DFT results

Within r2SCAN+rVV10, the ligand transfer F* + SnCl4 → Cl* + SnFCl3, which hands Cl to a top Mg atom (originally bonded to 5 F) on (110) surface of MgF2 (1.58 nm² cell) (remark: the saddle may be that of another motion) is found to have a Cl-Mg separation at the saddle point (bond formed in the reaction) of 2.49 Å, a Sn-F separation at the saddle point (bond formed in the reaction) of 2.08 Å, a Sn-Cl separation at the saddle point (bond broken in the reaction) of 3.74 Å and a lower bound on the magnitude of the transition-state imaginary frequency of 36 1/cm.